First-principles data

| Crystal | Symmetry | Case | Functional | Remark | Result |
|---|---|---|---|---|---|
| elementary step HCOOH* → CHOH* + O* on F-covered Mo(110) with 10.7 preadsorbed F atoms per nm² | - | 1.12 nm² surface supercell | harmonic transition-state theory on RPBE//rev-vdW-DF2 | the layer has a lower arrangement that the search missed; the layer rearranges into a higher form than its reference, and a lower one may exist; the barrier may be far too high, as the top wasn't joined to the reactant; any barrier to entering the layer is left out; no saddle, as the path falls straight to the products | log10 of the reactive sticking coefficient at 300 °C, neglecting site blocking by the layer -6.0 |
| SiH4 adsorbed on Ru/Si-terminated CsCl-type RuSi(110) | - | - | rev-vdW-DF2 | this method missed its lab check; some starts fell apart, so it may be short-lived | energy of adsorption (negative = exothermic) -1.57 eV |
| defect complex of an oxygen vacancy and an added hydrogen atom near the a-Al$_{2}$O$_{3}$/a-InGa$_{3}$Zn$_{2}$O$_{8}$ heterointerface | - | 4.9 Å deep in a-InGa$_{3}$Zn$_{2}$O$_{8}$, measured from interface 1 | HISS | one site in one model; shallow levels aren't counted; the passivant doesn't stay bonded at the defect; includes a wider rearrangement of the stack; its depth differs with its charge | stable charge state at the a-InGa$_{3}$Zn$_{2}$O$_{8}$ VBM 3 e; charge state of lowest formation energy at the conduction band minimum of amorphous InGa$_{3}$Zn$_{2}$O$_{8}$ 1 e |
| amorphous In-Zn-O with In:Zn = 1:1 | - | In atom (neighbours O at 1.99, 2.02, 2.09 and 2.16 Å; nearest metal In at 3.04 Å; 2.07 Å from the defect) at an O vacancy (charge +2; the missing O was bonded to 4 In; nearest metals In at 2.1 Å, In at 2.3 Å, In at 2.3 Å, In at 2.6 Å and Zn at 3.0 Å) | LAK ΔSCF on r2SCAN geometries | not checked against measurements; a learned potential made the glass; without the cell's charged background, about 0.2 eV higher per unit of positive charge | In 3d BE shift vs. mean In BE of the defect-free film 0.27 eV |
| a-Si$_{4}$O$_{5}$N$_{2}$ | - | one Ne atom, guest in the most stable position of one cell, its centre 2.74 Å from the nearest atom of the empty glass, nearest guest–host pair Ne–O at 2.77 Å | PBE0-D3(BJ) on r2SCAN+rVV10 geometries | not checked against measurements; a learned potential made the glass | binding energy of the dissolved species in the host (free gas as zero, negative if bound) -0.05 eV |
| amorphous In-Ga oxide (In:Ga = 3:1) | - | O atom (bonded to 3 In at 2.00 to 2.10 Å), defect-free, quenched sample 2 | r2SCAN with semicore states | such values missed their lab check; a learned potential made the glass | ¹⁷O C_Q 4.70 MHz |
| polar orthorhombic (Pca21) HfO2 with Y on 12.5% of the cation sites and compensating vacancies on 3.12% of the O sites, with the dopants filling adjacent cation planes in turn, normal to the polar phase's a axis | - | stress-free, Hf28Y4O62 cell | HSE06 | not checked against measurements | mean electronic dielectric constant 4.29 |
| amorphous InGaZnO$_{4}$ with a low mass density of 5.53 g cm⁻³ | - | O atom (neighbours Ga at 1.88 Å (which has 4 O), Zn at 2.00 Å (4 O), In at 2.15 Å (6 O); 3.93 Å from the defect) at an O vacancy holding two H (charge 0; as two H on metals; the missing O was bonded to 1 Ga and 2 Zn; nearest metals Zn at 1.7 Å, Ga at 2.2 Å, Zn at 2.6 Å, Zn at 3.3 Å and Ga at 3.7 Å) | r²SCAN | such values missed their lab check; a learned potential made the glass; includes a lasting rearrangement of the glass; the sign means little, as η is near 1 | ¹⁷O C_Q 3.26 MHz; quadrupolar asymmetry 0.87 |
| diamond cubic Si | Fd$\bar{3}$m | gallium–indium defect pair (GaSi–InSi), lowest formation energy configuration for each q | HSE06 | - | relaxation volume ΔV$_{rel}$ of the 0 charge state 16.2 Å^3; slope of the defect formation energy versus biaxial strain in the (001) plane (tensile positive) for charge state 0 -124 meV/%; lowest slope of formation energy vs. tensile strain among defect orientations, uniaxial stress along [110], charge 0 -105 meV/%; rate of change of the formation energy with uniaxial-stress tensile strain along [110], q = 0, highest value over orientations -12 meV/% |
| bare Ru(0001) | - | ordered monolayer of the carboxylic acid C9H18O2 (R-COOH → RCOO* + ½ H2, R = octyl), 5.29 molecules per nm², 1 per cell | r2SCAN+rVV10 on rev-vdW-DF2 geometries | this kind of calculation missed its lab check; such changes were mostly too negative | coating-induced work function change -1.84 eV |
| the aqueous equilibrium [Co(H2O)6]³⁺ + C3H2O4²⁻ ⇌ [Co(C3H2O4)(H2O)4]⁺ + 2 H2O | - | ligand, in any protonation state: malonate | DLPNO-CCSD(T)/CBS//B3LYP-D4 plus ωB97M-V/SMD solvation with no outer waters | the same calculation in ωB97M-V/SMD missed its lab check; the method's mean absolute error on like measurements is 9.5 log units | common logarithm of the equilibrium binding constant at 25 °C 35.1 |
| AuCu3-type Sn$_{3}$La | - | r2SCAN-relaxed structure | HSE06 + Boltzmann transport with a constant mean free path | the same calculation in r2SCAN missed its lab check | apparent carrier conc. n$_{Hall}$ at 295 K (from magnitude of avg. R$_{H}$) 8.26 ×10²² cm⁻³; μ$_{Hall}$/ℓ (T = 295 K, MFP ℓ in nm) 0.782 cm²/Vs |
| gas-phase reaction SiH3(OSiMe3) → SiH2 + SiMe3(OH) | - | - | transition-state theory on ωB97M-V//PBE0-D3(BJ) | not checked against measurements | log10 k$_{uni}$ (s⁻¹) in the high-pressure limit at 200 °C -23.5; log10 k$_{uni}$ (s⁻¹) in the high-pressure limit at 300 °C -17.0; log10 k$_{uni}$ (s⁻¹) in the high-pressure limit at 400 °C -12.4 |
| 2-atom Ir nanocluster on the clean (10$\bar{1}$0) face of wurtzite-type ZnO | - | unreacted adsorbed state | HSE06+D3(BJ)//r2SCAN+rVV10 | the same calculation in r2SCAN+rVV10 missed its lab check; rests on an intact structure that is metastable against reacting with the surface | energy of the heaped or upright form less the flat-lying form 1.14 eV |
| fully strained (unrelaxed in-plane) epitaxial Co layer on Fe(100) | - | - | r2SCAN+rVV10 | this method missed its lab check on wetting; the reference is hcp Co, though this method puts fcc lower | energy cost per film atom of growing monolayer 1 from strain-free bulk metal (negative when wetting is favoured) -0.05 eV; formation energy per atom of monolayer 2 relative to the unstrained bulk metal -0.10 eV; formation energy per atom of monolayer 3 relative to the unstrained bulk metal -0.12 eV; areal energy cost of depositing the first monolayer from the bulk metal (negative if favorable) -0.09 J m⁻² |
| aqueous equilibrium [AsO2(OH)2]⁻ + C6H6O2 ⇌ [As(C6H4O2)(OH)4]⁻ | - | ligand, in any protonation state: catecholate | ωB97M-V/C-PCM//B3LYP-D4 with no outer waters | not checked against measurements, and ωB97M-V/SMD's mean absolute error on binding constants is 8.1 log units | log10(K$_{eq}$) at T = 25 °C 3.3 |